Computed values

tetragonal GeO₂, Ge-site Rh, in the q = -1 charge state; DFT (r2SCAN) (remark: such values missed their lab check); O 1s BE(defective) − BE(pristine), initial state only, 4-atom mean for the lower-valued of 2 kinds of site at 2.0 Å from the defect centre: -0.67 eV; average initial-state O 1s core-level shift (CLS, binding-energy scale) from pristine bulk for 2 atoms in the shell 2.0 Å from the defect center, higher in value of the shell's 2 environments: -0.46 eV; initial-state EB(defective) − EB(pristine) for Ge 2p, averaged over 2 atoms 2.9 Å from the defect center: -0.56 eV; initial-state EB(defective) − EB(pristine) for O 1s, averaged over 4 atoms 3.3 Å from the defect center: -0.27 eV; initial-state EB(defective) − EB(pristine) for Ge 2p, averaged over 3 atoms 3.4 Å from the defect center: -0.36 eV
monoclinic ZrO₂ (#14), Zr-site Ga next to O-site N, +2 charge state, on the oxygen site with 3 zirconium neighbors between 2.05 and 2.16 Å; DFT (r2SCAN) (remark: such values missed their lab check); O 1s BE shift vs. defect-free bulk in the initial-state approximation (single atom 3.4 Å from the defect centre, 2nd highest in value of 3 environments at this distance): 0.44 eV; initial-state O 1s ΔBE referenced to the defect-free host (1 atom, distance to defect center 3.4 Å, algebraic maximum over 3 nonequivalent sites at that distance): 0.75 eV; ΔEB(O 1s) w.r.t. perfect bulk (initial-state approx., 1 atom, 4.2 Å from defect center): 0.27 eV; ΔEB(O 1s) w.r.t. perfect bulk (initial-state approx., 1 atom, 5.4 Å from defect center): 0.65 eV
ordered Hf₀.₅Zr₀.₅O₂ (#7), Hf-site Y next to interstitial H, defect with net charge -2 in the polar orthorhombic polymorph, (001) planes occupied alternately by hafnium and zirconium; DFT (r2SCAN) (remark: such values missed their lab check); initial-state O 1s ΔBE referenced to the defect-free host (1 atom, distance to defect center 3.2 Å, algebraic minimum over 2 nonequivalent sites at that distance): -0.51 eV; initial-state O 1s core-level binding energy shift relative to the pristine crystal for an atom 3.2 Å from the defect center (higher value of 2 inequivalent site types at that distance): -0.29 eV; ΔEB(O 1s) w.r.t. perfect bulk (initial-state approx., 1 atom, 3.3 Å from defect center): -0.47 eV; initial-state chemical shift of the oxygen 1s binding energy, referenced to the perfect host, for the atom with the 3rd highest value among 3 distinct kinds located 3.4 Å from the centre of the defect: -0.53 eV; O 1s BE shift vs. defect-free bulk in the initial-state approximation (single atom 3.4 Å from the defect centre, 2nd highest in value of 3 environments at this distance): -0.38 eV; initial-state O 1s ΔBE referenced to the defect-free host (1 atom, distance to defect center 3.4 Å, algebraic maximum over 3 nonequivalent sites at that distance): -0.11 eV
hexagonal La2O3 (P-3m1), Y on La's site next to interstitial O, charge 0, on the O site with 6 La at 2.73 Å; DFT (r2SCAN) (remark: such values missed their lab check); ΔEB(O 1s) w.r.t. perfect bulk (initial-state approx., 1 atom, 4.9 Å from defect center): 0.06 eV
baddeleyite-type HfO₂, Hf-site Mg next to Hf-site Ti, in the q = 0 charge state; DFT (r2SCAN) (remark: such values missed their lab check); ΔEB(O 1s) w.r.t. perfect bulk (initial-state approx., 1 atom, 1.2 Å from defect center): 0.05 eV; ΔEB(O 1s) w.r.t. perfect bulk (initial-state approx., 1 atom, 1.9 Å from defect center): 1.96 eV; ΔEB(O 1s) w.r.t. perfect bulk (initial-state approx., 1 atom, 2.3 Å from defect center): 0.31 eV; ΔEB(O 1s) w.r.t. perfect bulk (initial-state approx., 1 atom, 2.6 Å from defect center): -0.43 eV; initial-state O 1s ΔBE referenced to the defect-free host (1 atom, distance to defect center 2.9 Å, algebraic minimum over 2 nonequivalent sites at that distance): -0.16 eV; initial-state O 1s core-level binding energy shift relative to the pristine crystal for an atom 2.9 Å from the defect center (higher value of 2 inequivalent site types at that distance): 0.38 eV
alpha-Al₂O₃, O-site N next to Al-site Y, in the q = +1 charge state; DFT (r2SCAN) (remark: such values missed their lab check); initial-state O 1s ΔBE referenced to the defect-free host (1 atom, distance to defect center 2.8 Å, algebraic minimum over 2 nonequivalent sites at that distance): 0.03 eV; initial-state O 1s core-level binding energy shift relative to the pristine crystal for an atom 2.8 Å from the defect center (higher value of 2 inequivalent site types at that distance): 0.77 eV; ΔEB(O 1s) w.r.t. perfect bulk (initial-state approx., 1 atom, 2.9 Å from defect center): 0.30 eV; ΔEB(O 1s) w.r.t. perfect bulk (initial-state approx., 1 atom, 3.2 Å from defect center): 0.29 eV; ΔEB(O 1s) w.r.t. perfect bulk (initial-state approx., 1 atom, 3.3 Å from defect center): 0.00 eV; ΔEB(O 1s) w.r.t. perfect bulk (initial-state approx., 1 atom, 3.4 Å from defect center): 0.30 eV
rutile TiO2 (P42/mnm), Pt on Ti's site, charge -2; DFT (r2SCAN) (remark: such values missed their lab check; the ground state's spin is unsure); initial-state EB(defective) − EB(pristine) for O 1s, averaged over 4 atoms 2.0 Å from the defect center: 0.39 eV; initial-state EB(defective) − EB(pristine) for O 1s, averaged over 2 atoms 2.1 Å from the defect center: 0.42 eV; initial-state EB(defective) − EB(pristine) for O 1s, averaged over 4 atoms 3.5 Å from the defect center: 0.06 eV
rhombohedral LaAlO₃ (#167), O-site F next to a La-site vacancy, in the q = -2 charge state; DFT (r2SCAN) (remark: such values missed their lab check); initial-state EB(defective) − EB(pristine) for O 1s, averaged over 4 atoms 2.5 Å from the defect center: -0.33 eV; initial-state EB(defective) − EB(pristine) for O 1s, averaged over 2 atoms 3.0 Å from the defect center: -0.43 eV; O 1s BE(defective) − BE(pristine), initial state only, 4-atom mean for the lower-valued of 2 kinds of site at 3.5 Å from the defect centre: -0.52 eV; average initial-state O 1s core-level shift (CLS, binding-energy scale) from pristine bulk for 4 atoms in the shell 3.5 Å from the defect center, higher in value of the shell's 2 environments: -0.16 eV
rock salt MgO, Mg-site Na next to Mg-site Sc, in the q = 0 charge state; DFT (r2SCAN) (remark: such values missed their lab check); initial-state EB(defective) − EB(pristine) for O 1s, averaged over 2 atoms 1.6 Å from the defect center: 0.16 eV; O 1s BE(defective) − BE(pristine), initial state only, 2-atom mean for the lower-valued of 2 kinds of site at 2.6 Å from the defect centre: -0.46 eV; average initial-state O 1s core-level shift (CLS, binding-energy scale) from pristine bulk for 2 atoms in the shell 2.6 Å from the defect center, higher in value of the shell's 2 environments: 0.55 eV; O 1s BE(defective) − BE(pristine), initial state only, 2-atom mean for the lower-valued of 2 kinds of site at 3.4 Å from the defect centre: -0.53 eV; average initial-state O 1s core-level shift (CLS, binding-energy scale) from pristine bulk for 2 atoms in the shell 3.4 Å from the defect center, higher in value of the shell's 2 environments: 0.46 eV
zircon-type HfSiO₄, Hf-site Y next to an O-site vacancy, in the q = -1 charge state; DFT (r2SCAN) (remark: such values missed their lab check); initial-state O 1s core-level binding energy shift relative to the pristine crystal for an atom 3.2 Å from the defect center (higher value of 2 inequivalent site types at that distance): -0.62 eV; initial-state EB(defective) − EB(pristine) for O 1s, averaged over 2 atoms 3.3 Å from the defect center: -0.15 eV; O 1s BE(defective) − BE(pristine), initial state only, 2-atom mean for the lower-valued of 2 kinds of site at 3.4 Å from the defect centre: -0.51 eV; initial-state O 1s core-level binding energy shift relative to the pristine crystal for an atom 3.4 Å from the defect center (higher value of 2 inequivalent site types at that distance): -0.44 eV
tetragonal SrTiO3 (I4/mcm), vanadium (V, which isn't a vacancy) on Ti's site, charge +1; DFT (r2SCAN) (remark: such values missed their lab check); initial-state chemical shift of the oxygen 1s binding energy, referenced to the perfect host, for the atom with the 3rd highest value among 3 distinct kinds located 1.8 Å from the centre of the defect: 0.57 eV; O 1s BE shift vs. defect-free bulk in the initial-state approximation (single atom 1.8 Å from the defect centre, 2nd highest in value of 3 environments at this distance): 0.64 eV; initial-state O 1s ΔBE referenced to the defect-free host (1 atom, distance to defect center 1.8 Å, algebraic maximum over 3 nonequivalent sites at that distance): 0.70 eV; O 1s BE(defective) − BE(pristine), initial state only, 2-atom mean for the lower-valued of 2 kinds of site at 2.0 Å from the defect centre: 0.08 eV; initial-state O 1s core-level binding energy shift relative to the pristine crystal for an atom 2.0 Å from the defect center (higher value of 2 inequivalent site types at that distance): 0.14 eV; ΔEB(O 1s) w.r.t. perfect bulk (initial-state approx., 1 atom, 4.3 Å from defect center): 0.10 eV
bixbyite In2O3 (Ia-3), C on O's site next to W on In's site, charge +1, on the In site with 6 O at 2.13 to 2.23 Å; DFT (r2SCAN) (remark: such values missed their lab check); ΔEB(O 1s) w.r.t. perfect bulk (initial-state approx., 1 atom, 2.2 Å from defect center): 0.93 eV; ΔEB(O 1s) w.r.t. perfect bulk (initial-state approx., 1 atom, 2.3 Å from defect center): 1.06 eV; initial-state O 1s ΔBE referenced to the defect-free host (1 atom, distance to defect center 2.4 Å, algebraic minimum over 2 nonequivalent sites at that distance): 0.44 eV; initial-state O 1s core-level binding energy shift relative to the pristine crystal for an atom 2.4 Å from the defect center (higher value of 2 inequivalent site types at that distance): 0.96 eV; ΔEB(O 1s) w.r.t. perfect bulk (initial-state approx., 1 atom, 3.3 Å from defect center): 0.19 eV; ΔEB(O 1s) w.r.t. perfect bulk (initial-state approx., 1 atom, 3.5 Å from defect center): 0.23 eV